According to r2SCAN+U, YVF6 (yttrium vanadium fluoride) (Fm-3m, no. 225) has a local magnetic moment on V of 1.55 μ_B. According to r²SCAN, Bi2AuPuO8 (bismuth gold plutonium oxide) (P-1, no. 2) has a local magnetic moment on Pu of 0.98 μ_B. According to r²SCAN, Fe4CoPd15 intermetallic (P4/mmm, no. 123) has a local magnetic moment on Co of 2.37 μ_B. At the r²SCAN level, FeCo6Pt12 intermetallic (R-3, no. 148) shows a local magnetic moment on Fe of 3.42 μ_B and a local magnetic moment on Co of 2.22 μ_B. At the r2SCAN+rVV10 level, KGdAuSe3 (potassium gadolinium gold selenide) (Cmcm, no. 63) shows a local magnetic moment on Gd of 6.99 μ_B and a local magnetic moment on Au of -0.09 μ_B. According to r²SCAN, Co5Zn intermetallic (P-62m, no. 189) has a local magnetic moment on Zn of -0.05 μ_B. According to r2SCAN+U, KBe2CrF8 (R-3) has a local magnetic moment on Cr of 2.42 μ_B. At the r²SCAN level, LiTcF6 (lithium technetium fluoride) (Fm-3m, no. 225) shows a local magnetic moment on Tc of 1.10 μ_B and a local magnetic moment on F of 0.05 μ_B.